Simulation summary

gas-phase reaction GeCpCl3 → GeCl3 + Cp | a collision-limit estimate on ωB97M-V//PBE0-D3(BJ) (remark: not checked against measurements) | log10 of an upper bound on the high-pressure rate constant in s⁻¹ at 200 °C -7.5 | log10 of an upper bound on the high-pressure rate constant in s⁻¹ at 300 °C -2.7 | log10 of an upper bound on the high-pressure rate constant in s⁻¹ at 400 °C 0.6
gas-phase reaction NBr2 → NBr + Br | a collision-limit estimate on ωB97M-V//PBE0-D3(BJ) (remark: not checked against measurements) | log10 of an upper bound on the high-pressure rate constant in s⁻¹ at 200 °C -0.2 | log10 of an upper bound on the high-pressure rate constant in s⁻¹ at 300 °C 2.6 | log10 of an upper bound on the high-pressure rate constant in s⁻¹ at 400 °C 4.5
gas-phase reaction SiMe3(SiCl3) → SiMe3 + SiCl3 | a collision-limit estimate on r²SCAN-D4//PBE0-D3(BJ) (remark: not checked against measurements) | log10 of an upper bound on the high-pressure rate constant in s⁻¹ at 200 °C -15.7 | log10 of an upper bound on the high-pressure rate constant in s⁻¹ at 300 °C -9.5 | log10 of an upper bound on the high-pressure rate constant in s⁻¹ at 400 °C -5.2
the gas-phase reaction ScCp2I → ScCp2 + I | a collision-limit estimate on r²SCAN-D4//PBE0-D3(BJ) (remark: not checked against measurements) | log10 of an upper bound on the high-pressure rate constant in s⁻¹ at 200 °C -21.8 | log10 of an upper bound on the high-pressure rate constant in s⁻¹ at 300 °C -15.1 | log10 of an upper bound on the high-pressure rate constant in s⁻¹ at 400 °C -10.4
gas-phase reaction [Sn(OEt)2]2 → 2 Sn(OEt)2 | a collision-limit estimate on ωB97M(2)//PBE0-D3(BJ) (remark: not checked against measurements) | log10 of an upper bound on the high-pressure rate constant in s⁻¹ at 200 °C 1.0 | log10 of an upper bound on the high-pressure rate constant in s⁻¹ at 300 °C 4.3 | log10 of an upper bound on the high-pressure rate constant in s⁻¹ at 400 °C 6.6
gas-phase reaction Ge(SMe)4 → Ge(SMe)3 + SMe | a collision-limit estimate on ωB97M-V//PBE0-D3(BJ) (remark: not checked against measurements) | log10 of an upper bound on the high-pressure rate constant in s⁻¹ at 200 °C -13.2 | log10 of an upper bound on the high-pressure rate constant in s⁻¹ at 300 °C -7.4 | log10 of an upper bound on the high-pressure rate constant in s⁻¹ at 400 °C -3.4
gas-phase reaction Ti(MeCp)(OMe)3 → Ti(MeCp)(OMe)2 + OMe | a collision-limit estimate on r²SCAN-D4//PBE0-D3(BJ) (remark: not checked against measurements) | log10 of an upper bound on the high-pressure rate constant in s⁻¹ at 200 °C -20.0 | log10 of an upper bound on the high-pressure rate constant in s⁻¹ at 300 °C -13.1 | log10 of an upper bound on the high-pressure rate constant in s⁻¹ at 400 °C -8.2
gas-phase reaction SiH3(iPr-amd) → SiH3 + iPr-amd, iPr-amd: N,N'-diisopropylacetamidinato | a collision-limit estimate on ωB97M(2)//PBE0-D3(BJ) (remark: not checked against measurements) | log10 of an upper bound on the high-pressure rate constant in s⁻¹ at 200 °C -23.1 | log10 of an upper bound on the high-pressure rate constant in s⁻¹ at 300 °C -15.7 | log10 of an upper bound on the high-pressure rate constant in s⁻¹ at 400 °C -10.4